First-principles data

| Crystal | Space group | System | Functional | Remark | Distance from W to P (the 4 nearest P) [Å] | Stretching force constant between W and P (the 4 nearest P) [eV/Å²] |
|---|---|---|---|---|---|---|
| zinc-blende GaP | F-43m | W on Ga's site, charge -1 | HSE06 | from a small supercell, whose images affect the defect strongly | 2.33 | 12.0 |
| zinc-blende boron monophosphide | #216 | W-on-B substitution, +1 charge state with 2 unpaired e⁻ | HSE06 | from a small supercell, whose images affect the defect strongly | 2.26 | 19.7 |